Simulation summary

At the DFT (r2SCAN) level, cleavage fracture on a (111) plane decorated with Ru_Rh substitutional defects in cubic Rh (Fm3̄m) (Ru areal density 4.0 nm⁻², i.e. 1 per 4 in-plane primitive cells, uncharged cell, interlayer spacing 2.19 Å at the cut) (remark: this method missed its lab check; may be of another magnetic state; r2SCAN probably overstates the clean faces' magnetism) shows a relaxed ΔW_sep per Ru atom (bulk-to-surface E_seg, negative if embrittling) of 0.26 eV and a relative change in relaxed work of separation with respect to the pure crystal of 3.6 %.